Calculated properties

DFT-r2SCAN gives AgAuGeO2 in C2/c a mean separation ⟨d⟩ between germanium and its 2 closest neighbors of 1.912 Å.

DFT-HSE06 predicts that Al2Se3 in Imm2 has a theoretical density of 3.789 g/cm3, an average distance from each atom to its closest neighbor of 2.363 Å, a lattice parameter along the a axis of 3.850 Å, a lattice parameter b of 11.67 Å, a lattice constant c of 5.672 Å and a mean separation ⟨d⟩ between aluminum and its 4 closest neighbors of 2.406 Å. Measurements on Al2Se3 (defect wurtzite, P63mc) find a density of 3.91 g/cm³.

DFT-r2SCAN gives Mo2RuPtSi2 in Pmc21 (1 + 1 superlattice) a calculated energy band gap of 0.0 eV.

DFT-PBEsol gives Ag5Sn in Cmmm a calculated energy band gap of 0.0 eV.